{"formula": "NO* on Mo(110)", "xc": "rev-vdW-DF2", "shortest N-Mo distance (adsorbate N, surface Mo) [angstrom]": 1.98, "shortest O-Mo distance (adsorbate O, surface Mo) [angstrom]": 2.05, "intramolecular N–O bond length of the adsorbed species [angstrom]": 1.48}
{"formula": "SiBrN(CH3)2 adsorbed on Si-terminated Mo3Si(110)", "xc": "rev-vdW-DF2", "shortest N-Mo distance (adsorbate N, surface Mo) [angstrom]": 2.37, "shortest Si_ads–Si_surf distance [angstrom]": 2.35, "shortest Si-Mo distance (adsorbate Si, surface Mo) [angstrom]": 2.47, "longest C–N bond in the adsorbed species [angstrom]": 1.49, "intramolecular N–Si bond length of the adsorbed species [angstrom]": 1.84, "intramolecular Si–Br bond length of the adsorbed species [angstrom]": 2.28}
{"formula": "SiF3N(CH3)2 on a tetragonal MoSi2(110) surface terminated by both Mo and Si atoms", "xc": "rev-vdW-DF2", "shortest N-Mo distance (adsorbate N, surface Mo) [angstrom]": 2.61, "intramolecular C–N bond length of the adsorbed species [angstrom]": 1.50, "intramolecular N–Si bond length of the adsorbed species [angstrom]": 1.75, "longest Si–F bond in the adsorbed species [angstrom]": 1.59}
{"formula": "(CH3)2NNH2 on Mo/N-terminated β-Mo2N(001)", "xc": "rev-vdW-DF2", "shortest N-Mo distance (adsorbate N, surface Mo) [angstrom]": 2.29, "intramolecular C–N bond length of the adsorbed species [angstrom]": 1.48, "d(N–N) in the adsorbate [angstrom]": 1.50}